r2SCAN+rVV10 predicts that Ag2InGaTe4 (I-4) has a bulk modulus B_0 of 47 GPa.

r2SCAN+rVV10 gives fluorite-type RaF₂ a bulk modulus B_0 of 59 GPa.

r²SCAN predicts that CoMnO3 (R-3) has a bulk modulus B_0 of 204 GPa.

r²SCAN predicts that Re₃Co (P6₃/mmc, no. 194) has a bulk modulus B_0 of 354 GPa.